Relaxed structures from a DFT study of interstitial O at the perfect basal screw dislocation in GaN (P63mc)

They can include metastable forms and reference structures, such as a clean host or a free molecule. Learned potentials proposed many of the starting structures, and made any amorphous part.

The defect in the dipole's cell (Ga288N288O), relaxed in r2SCAN:
577
Lattice="16.6421 -15.5336 1.5917 16.5744 15.5336 -1.592 0 0 12.7345" pbc="T T T"
Ga 10.364 8.087 -0.656
N 23.264 7.458 -0.636
Ga 23.271 5.505 -0.508
N 12.204 7.456 -0.492
Ga 21.428 8.101 -0.479
N 21.432 10.053 -0.483
Ga 12.211 10.671 -0.528
Ga 12.218 5.505 -0.422
N 17.737 7.462 -0.389
Ga 15.897 8.095 -0.399
N 15.899 10.045 -0.422
Ga 17.738 10.684 -0.401
N 15.907 4.869 -0.298
N 21.433 4.88 -0.346
Ga 17.743 5.512 -0.288
N 17.736 12.634 -0.34
Ga 15.897 13.267 -0.336
N 12.201 2.266 -0.175
N 17.728 2.28 -0.071
Ga 15.894 2.919 -0.114
Ga 21.41 2.929 -0.144
Ga 17.753 0.332 0.142
Ga 29.809 2.926 0.108
N 15.923 -0.312 0.154
N 21.447 -0.317 0.231
Ga 12.236 0.321 0.189
N 3.868 2.276 0.186
N 17.765 -2.899 0.33
Ga 15.927 -2.262 0.306
Ga 23.263 0.351 0.309
N 26.007 2.26 0.323
N 12.243 -2.91 0.396
Ga 21.458 -2.267 0.414
N 10.425 -0.321 0.383
Ga 10.41 -2.265 0.539
Ga 7.61 2.904 0.547
Ga 23.308 -4.848 0.628
N 23.298 -2.892 0.596
N 7.614 4.854 0.594
N 10.405 -5.486 0.668
Ga 26.057 5.507 0.67
N 27.011 -5.495 0.886
Ga 27.025 -2.279 0.948
N 9.431 7.445 0.925
Ga 24.2 8.089 0.931
Ga 6.697 -4.84 0.96
N 6.688 -2.886 0.971
N 27.067 -0.334 1.013
Ga 9.444 5.492 0.951
N 28.858 -2.916 1.139
N 24.24 4.858 1.074
N 20.502 7.46 1.128
Ga 13.133 8.088 1.108
N 13.137 10.036 1.073
Ga 20.503 10.683 1.125
Ga 4.851 -2.266 1.172
N 9.391 2.251 1.242
Ga 24.266 2.904 1.203
N 13.146 4.864 1.196
N 14.973 7.457 1.192
Ga 18.663 8.097 1.195
N 18.663 10.048 1.184
Ga 14.976 10.676 1.17
N 14.978 12.625 1.242
Ga 28.881 0.308 1.301
Ga 6.644 0.351 1.308
N 18.677 4.871 1.31
Ga 14.981 5.507 1.275
Ga 20.516 5.509 1.25
Ga 18.657 13.27 1.262
N 4.836 -0.315 1.377
N 32.542 -0.316 1.4
Ga 1.155 0.329 1.448
Ga 13.133 2.917 1.406
N 14.963 2.275 1.484
N 20.518 2.28 1.501
Ga 18.675 2.92 1.494
N 15.047 -13.262 1.67
Ga 18.692 -12.609 1.721
Ga 14.996 0.326 1.727
N 28.917 2.253 1.677
Ga 27.134 2.927 1.747
N 13.171 -0.318 1.797
N 18.689 -0.311 1.753
Ga 20.52 0.335 1.786
Ga 4.797 2.926 1.821
N 18.705 -10.659 1.89
Ga 15.033 -10.019 1.899
N 15.006 -2.903 1.912
Ga 18.691 -2.262 1.912
N 13.202 -10.663 1.966
Ga 20.54 -10.02 1.979
N 15.016 -8.071 1.984
Ga 18.699 -7.434 1.996
N 18.698 -5.485 1.993
Ga 15.011 -4.851 1.994
N 20.528 -2.901 2.005
Ga 13.168 -2.266 1.961
N 24.294 -0.302 2.006
Ga 9.443 0.323 1.964
N 6.591 2.244 2.011
N 20.536 -8.073 2.078
Ga 13.176 -7.436 2.058
N 13.173 -5.49 2.08
Ga 20.538 -4.853 2.061
N 24.239 -5.503 2.237
N 9.46 -2.903 2.174
Ga 24.242 -2.265 2.193
N 27.026 4.83 2.198
Ga 6.665 5.487 2.176
N 9.466 -8.08 2.258
Ga 24.234 -7.455 2.278
Ga 9.47 -4.852 2.274
N 7.632 -5.488 2.53
Ga 26.075 -4.867 2.461
N 26.069 -2.916 2.505
N 23.271 7.429 2.546
Ga 10.363 8.084 2.531
Ga 7.638 -2.252 2.552
Ga 26.109 0.259 2.582
N 10.389 4.854 2.585
Ga 23.294 5.464 2.691
N 12.204 7.455 2.694
Ga 21.436 8.089 2.702
N 21.436 10.044 2.701
Ga 12.211 10.662 2.659
N 3.921 -2.898 2.764
Ga 29.782 -2.28 2.76
N 7.683 -0.308 2.755
Ga 10.377 2.911 2.831
N 21.451 4.862 2.844
Ga 12.219 5.504 2.762
N 17.735 7.46 2.791
Ga 15.896 8.094 2.784
N 15.897 10.044 2.765
Ga 17.737 10.683 2.782
N 17.733 12.633 2.845
N 29.798 -0.33 2.894
N 15.905 4.867 2.881
Ga 17.74 5.509 2.887
Ga 15.893 13.267 2.853
N 2.076 -0.313 3.021
Ga 3.902 0.341 3.016
Ga 31.623 0.318 3.009
N 12.201 2.267 3.007
N 23.347 2.264 3.037
N 17.724 2.275 3.086
Ga 15.893 2.918 3.058
Ga 21.48 2.909 3.061
O 26.294 2.145 3.227
N 17.78 -13.259 3.291
Ga 15.958 -12.614 3.284
N 15.926 -0.314 3.334
Ga 17.757 0.328 3.319
Ga 29.817 2.915 3.294
N 21.46 -0.317 3.41
Ga 12.236 0.322 3.372
N 3.865 2.276 3.374
N 15.953 -10.665 3.475
Ga 17.786 -10.02 3.49
N 17.767 -2.899 3.51
Ga 15.928 -2.263 3.488
Ga 23.29 0.33 3.506
N 21.465 -10.657 3.574
Ga 12.276 -10.023 3.592
N 17.777 -8.072 3.581
Ga 15.938 -7.434 3.575
N 15.935 -5.486 3.586
Ga 17.774 -4.849 3.578
N 12.243 -2.914 3.579
Ga 21.459 -2.27 3.595
N 10.426 -0.321 3.566
N 12.246 -8.077 3.658
Ga 21.464 -7.446 3.686
N 21.464 -5.496 3.667
Ga 12.244 -4.86 3.678
Ga 10.41 -2.265 3.723
Ga 7.61 2.904 3.732
Ga 10.403 -7.448 3.833
Ga 23.303 -4.865 3.807
N 23.291 -2.917 3.765
N 7.614 4.853 3.779
N 23.302 -8.093 3.851
N 10.405 -5.498 3.852
Ga 26.045 5.473 3.851
N 27.008 -5.497 4.076
Ga 6.7 -4.845 4.141
Ga 27.018 -2.321 4.131
Ga 9.444 5.492 4.135
N 9.429 7.445 4.112
Ga 24.201 8.085 4.105
N 6.689 -2.89 4.154
N 27.047 -0.384 4.169
N 28.857 -2.926 4.327
N 24.238 4.818 4.295
N 20.495 7.461 4.304
Ga 13.132 8.089 4.294
N 13.134 10.037 4.263
Ga 20.502 10.683 4.304
Ga 4.852 -2.268 4.356
N 9.392 2.251 4.425
N 13.146 4.864 4.38
Ga 20.496 5.51 4.419
N 14.972 7.457 4.375
Ga 18.657 8.098 4.375
N 18.661 10.049 4.367
Ga 14.971 10.679 4.355
N 14.967 12.629 4.428
Ga 18.656 13.27 4.445
Ga 28.852 0.291 4.489
Ga 6.645 0.351 4.492
N 18.659 4.872 4.487
Ga 14.981 5.507 4.457
N 4.837 -0.317 4.56
N 32.534 -0.316 4.595
Ga 1.148 0.329 4.637
N 20.465 2.271 4.647
Ga 13.134 2.917 4.588
N 14.966 2.274 4.662
Ga 18.643 2.92 4.655
Ga 24.176 2.858 4.712
N 15.052 -13.268 4.858
Ga 18.686 -12.611 4.912
N 18.683 -0.315 4.933
Ga 14.997 0.326 4.907
N 28.893 2.241 4.855
Ga 27.133 2.923 4.886
N 13.172 -0.319 4.979
Ga 20.516 0.33 4.962
Ga 4.797 2.926 5.006
N 18.703 -10.661 5.077
Ga 15.035 -10.023 5.084
N 15.006 -2.904 5.095
Ga 13.168 -2.268 5.144
Ga 18.691 -2.264 5.095
Ga 9.443 0.323 5.147
N 13.204 -10.675 5.152
Ga 20.539 -10.022 5.166
N 15.015 -8.075 5.167
Ga 13.175 -7.44 5.242
Ga 18.698 -7.436 5.181
N 18.697 -5.487 5.177
Ga 15.011 -4.852 5.177
Ga 20.538 -4.855 5.244
N 20.529 -2.905 5.187
N 24.2 -0.368 5.191
N 6.591 2.243 5.195
N 20.535 -8.074 5.264
N 13.173 -5.494 5.262
N 9.465 -8.108 5.434
N 24.233 -5.498 5.427
N 9.461 -2.906 5.357
Ga 24.205 -2.299 5.379
N 27.032 4.816 5.373
Ga 6.665 5.489 5.361
Ga 24.233 -7.452 5.465
Ga 9.471 -4.855 5.456
N 7.635 -5.494 5.71
Ga 26.072 -4.862 5.655
N 26.055 -2.909 5.699
Ga 7.639 -2.254 5.735
Ga 26.022 0.176 5.697
N 23.255 7.458 5.719
Ga 10.362 8.087 5.717
N 10.389 4.853 5.769
Ga 12.201 10.677 5.844
N 3.92 -2.899 5.946
N 7.684 -0.309 5.937
N 25.778 2.082 5.854
Ga 12.219 5.505 5.946
Ga 23.243 5.512 5.856
N 12.203 7.455 5.879
Ga 21.419 8.101 5.881
N 15.895 10.047 5.948
N 21.43 10.052 5.883
Ga 29.769 -2.27 5.952
Ga 10.379 2.911 6.014
N 21.401 4.882 6.021
N 17.733 7.463 5.974
Ga 15.894 8.097 5.967
Ga 17.734 10.685 5.964
N 17.73 12.636 6.027
Ga 15.89 13.272 6.034
N 29.767 -0.317 6.09
N 15.9 4.869 6.065
Ga 17.735 5.512 6.07
N 2.077 -0.313 6.204
Ga 3.902 0.341 6.199
Ga 31.594 0.325 6.198
N 23.061 2.245 6.227
N 12.203 2.266 6.19
Ga 15.886 2.919 6.241
Ga 21.306 2.933 6.245
N 17.717 2.278 6.27
N 17.764 -13.258 6.482
Ga 15.937 -12.617 6.484
N 15.922 -0.314 6.516
Ga 17.753 0.329 6.501
Ga 29.738 2.924 6.523
N 21.418 -0.329 6.605
Ga 12.237 0.321 6.555
N 3.864 2.276 6.558
N 15.947 -10.667 6.664
Ga 17.782 -10.022 6.675
N 17.766 -2.901 6.693
Ga 15.928 -2.263 6.671
N 10.426 -0.322 6.748
Ga 23.239 0.334 6.699
N 21.466 -10.657 6.759
Ga 12.274 -10.023 6.776
N 12.245 -8.078 6.84
N 17.775 -8.073 6.765
Ga 15.937 -7.436 6.76
N 15.934 -5.487 6.769
Ga 17.773 -4.85 6.761
N 12.243 -2.915 6.761
Ga 21.446 -2.271 6.787
Ga 21.464 -7.443 6.871
N 21.463 -5.493 6.853
Ga 12.242 -4.862 6.859
Ga 10.411 -2.265 6.906
Ga 7.613 2.904 6.915
N 23.302 -8.091 7.037
Ga 10.397 -7.458 7.013
N 10.404 -5.504 7.032
Ga 23.302 -4.856 7.003
N 23.283 -2.907 6.977
N 7.615 4.854 6.963
Ga 26.019 5.457 7.033
N 27.005 -5.495 7.263
Ga 6.698 -4.848 7.322
N 6.689 -2.892 7.336
Ga 26.998 -2.257 7.331
N 25.696 2.262 7.312
Ga 9.445 5.493 7.319
N 9.43 7.445 7.296
Ga 24.197 8.088 7.287
N 26.989 -0.313 7.358
N 24.165 4.896 7.447
N 13.131 10.045 7.443
N 28.835 -2.908 7.513
Ga 4.853 -2.268 7.537
N 20.492 7.473 7.492
Ga 13.131 8.096 7.477
N 18.659 10.053 7.55
Ga 14.968 10.684 7.537
Ga 20.499 10.688 7.488
N 9.394 2.251 7.609
N 13.146 4.864 7.564
Ga 14.979 5.509 7.642
Ga 20.483 5.526 7.612
N 14.971 7.46 7.559
Ga 18.653 8.103 7.56
N 14.964 12.635 7.608
Ga 18.656 13.273 7.626
N 4.839 -0.317 7.742
Ga 28.792 0.335 7.681
Ga 6.646 0.351 7.674
Ga 23.988 2.953 7.744
N 18.648 4.877 7.675
N 32.531 -0.312 7.771
Ga 1.145 0.331 7.816
N 14.965 2.275 7.849
Ga 13.133 2.917 7.773
N 20.414 2.279 7.872
Ga 18.606 2.927 7.86
N 14.994 -13.259 8.055
Ga 18.685 -12.61 8.095
N 18.666 -0.316 8.123
Ga 14.996 0.326 8.091
N 28.762 2.292 8.091
N 13.171 -0.32 8.162
Ga 20.492 0.335 8.152
Ga 4.8 2.928 8.188
N 13.189 -10.665 8.345
N 18.703 -10.659 8.261
Ga 15.025 -10.024 8.27
Ga 20.539 -10.019 8.349
N 15.006 -2.903 8.278
Ga 13.167 -2.268 8.327
Ga 18.683 -2.264 8.281
Ga 9.444 0.323 8.331
N 15.012 -8.074 8.35
N 20.535 -8.072 8.448
Ga 13.175 -7.432 8.423
Ga 18.697 -7.435 8.364
N 13.173 -5.488 8.443
N 18.695 -5.487 8.362
Ga 15.01 -4.85 8.359
Ga 20.535 -4.854 8.43
N 20.52 -2.905 8.379
N 24.215 -0.3 8.381
N 6.593 2.243 8.377
N 9.462 -2.905 8.538
Ga 26.977 3.039 8.455
Ga 6.666 5.491 8.543
N 9.456 -8.108 8.612
Ga 24.235 -7.447 8.65
N 24.238 -5.494 8.613
Ga 9.47 -4.855 8.636
Ga 24.23 -2.243 8.571
N 27.009 4.953 8.607
Ga 26.073 -4.844 8.838
N 7.632 -5.489 8.893
N 26.057 -2.892 8.889
Ga 7.639 -2.254 8.916
Ga 25.977 0.487 8.879
N 23.255 7.48 8.914
Ga 10.363 8.09 8.898
N 10.39 4.853 8.953
Ga 23.243 5.539 9.048
Ga 12.201 10.688 9.023
N 3.92 -2.895 9.128
Ga 29.766 -2.255 9.126
N 7.685 -0.309 9.12
Ga 12.219 5.506 9.13
N 12.203 7.456 9.061
Ga 21.418 8.112 9.068
N 15.896 10.049 9.128
N 21.428 10.06 9.067
Ga 17.735 10.687 9.148
Ga 10.379 2.911 9.198
N 21.408 4.889 9.207
N 17.733 7.466 9.161
Ga 15.893 8.099 9.151
N 17.733 12.637 9.209
Ga 15.894 13.272 9.213
N 29.763 -0.302 9.253
N 15.899 4.87 9.252
Ga 17.733 5.516 9.26
N 2.078 -0.311 9.382
Ga 3.904 0.341 9.379
Ga 31.594 0.328 9.373
N 12.204 2.266 9.375
N 23.112 2.265 9.368
Ga 15.878 2.921 9.434
Ga 21.331 2.938 9.433
N 17.704 2.279 9.475
N 17.758 -13.256 9.66
Ga 15.929 -12.613 9.659
N 15.917 -0.314 9.704
Ga 12.238 0.321 9.739
Ga 17.745 0.331 9.691
N 3.866 2.276 9.737
Ga 29.748 2.927 9.69
N 15.945 -10.663 9.846
N 21.423 -0.319 9.789
N 21.468 -10.656 9.941
Ga 17.78 -10.02 9.858
N 17.773 -8.071 9.949
Ga 15.935 -7.434 9.943
Ga 17.771 -4.849 9.946
N 12.243 -2.914 9.945
N 17.762 -2.9 9.88
Ga 15.925 -2.262 9.856
N 10.427 -0.321 9.932
Ga 23.238 0.345 9.883
Ga 12.269 -9.994 9.964
N 12.248 -8.053 10.023
N 15.932 -5.486 9.953
N 21.467 -5.488 10.036
Ga 12.241 -4.861 10.043
Ga 21.45 -2.267 9.968
N 25.958 2.333 10.009
Ga 21.467 -7.44 10.054
Ga 10.411 -2.265 10.089
Ga 7.613 2.904 10.098
N 7.616 4.853 10.145
N 23.303 -8.089 10.22
Ga 10.393 -7.453 10.189
N 10.402 -5.498 10.214
Ga 23.305 -4.844 10.182
N 23.291 -2.889 10.155
Ga 26.035 5.532 10.238
N 27.008 -5.492 10.441
Ga 6.697 -4.842 10.505
N 6.689 -2.888 10.519
Ga 27 -2.213 10.499
Ga 9.444 5.493 10.501
N 9.43 7.446 10.476
Ga 24.194 8.109 10.481
N 27.002 -0.263 10.553
N 24.209 4.894 10.621
N 13.135 10.044 10.62
N 28.835 -2.896 10.691
Ga 4.852 -2.266 10.721
N 13.147 4.864 10.749
N 14.972 7.46 10.744
N 20.495 7.473 10.679
Ga 13.132 8.095 10.657
Ga 18.656 8.103 10.746
N 18.66 10.053 10.734
Ga 14.973 10.681 10.719
Ga 20.501 10.688 10.675
N 9.393 2.251 10.792
Ga 24.211 2.937 10.765
Ga 14.98 5.509 10.829
Ga 20.493 5.525 10.801
N 14.975 12.63 10.79
Ga 18.657 13.272 10.81
N 4.838 -0.315 10.925
N 32.538 -0.312 10.944
Ga 28.82 0.335 10.86
Ga 6.646 0.351 10.858
N 18.659 4.877 10.86
Ga 1.151 0.331 10.995
N 14.964 2.276 11.042
Ga 13.133 2.917 10.96
Ga 18.627 2.927 11.047
N 20.443 2.28 11.056
N 15.001 -13.257 11.23
Ga 18.689 -12.608 11.271
N 13.17 -0.319 11.348
N 18.672 -0.314 11.307
Ga 14.994 0.327 11.279
Ga 20.497 0.337 11.339
N 28.825 2.282 11.274
N 18.705 -10.658 11.441
Ga 4.799 2.927 11.369
N 13.191 -10.659 11.522
Ga 15.025 -10.02 11.453
Ga 20.54 -10.018 11.531
N 15.012 -8.07 11.535
Ga 18.697 -7.434 11.547
N 18.696 -5.485 11.545
Ga 15.01 -4.849 11.544
N 15.006 -2.901 11.464
Ga 13.167 -2.267 11.511
Ga 18.686 -2.263 11.465
Ga 9.444 0.322 11.514
Ga 27.006 2.954 11.499
N 20.536 -8.07 11.63
Ga 13.174 -7.428 11.61
N 13.172 -5.484 11.63
Ga 20.537 -4.852 11.613
N 20.524 -2.901 11.561
N 24.263 -0.295 11.564
N 6.593 2.243 11.56
N 9.462 -2.902 11.722
Ga 24.24 -2.247 11.748
Ga 6.666 5.489 11.725
N 9.455 -8.057 11.812
Ga 24.236 -7.445 11.831
N 24.241 -5.49 11.792
Ga 9.471 -4.852 11.82
N 27.012 4.891 11.769
Ga 26.078 -4.843 12.012
N 7.63 -5.474 12.081
N 26.07 -2.889 12.062
Ga 7.638 -2.254 12.101
N 10.389 4.854 12.136
Ga 26.056 0.352 12.173
N 3.921 -2.894 12.314
Ga 29.778 -2.265 12.303
N 7.683 -0.309 12.305
N 29.794 -0.316 12.429
Ga 10.377 2.911 12.382
N 23.212 2.263 12.482
N 2.078 -0.311 12.565
Ga 3.904 0.341 12.563
Ga 31.62 0.324 12.552
N 17.772 -13.256 12.838
Ga 15.947 -12.611 12.83
N 15.95 -10.662 13.025
Ga 17.784 -10.019 13.039
N 21.467 -10.656 13.123
Ga 12.266 -10.01 13.145
N 17.775 -8.07 13.132
Ga 15.937 -7.433 13.125
N 15.934 -5.485 13.136
Ga 17.773 -4.848 13.129
N 12.245 -8.064 13.208
Ga 21.467 -7.441 13.236
N 21.469 -5.488 13.218
Ga 12.244 -4.856 13.23
N 23.303 -8.091 13.4
Ga 10.402 -7.435 13.383
